Computed values

| crystal | case | method | remark | result |
|---|---|---|---|---|
| exchange reaction Ir(acac)(CO)2 (g) + SiH2I2 (g) → IrI(CO)2 (g) + SiH2IOC(CH3)(CHC(CH3)(O)) (g) | acac: acetylacetonate | ωB97X-D3(BJ) | - | newly formed Ir–I bond distance in product 1 2.52 angstrom; Mayer bond order of the first product's new iridium–iodine bond 1.04; Hirshfeld charge of Ir in the first product 0.05 e; new Si–O bond length in the second product 1.72 angstrom; Si-O Mayer BO (bond formed, product 2) 1.44; Hirshfeld charge on Si in the second product 0.33 e |
| gaseous IrI⁻ | quartet, anion of: iridium monoiodide | ωB97X-D3(BJ) | a ground state's spin is unsure | d(Ir–I) 2.640 angstrom |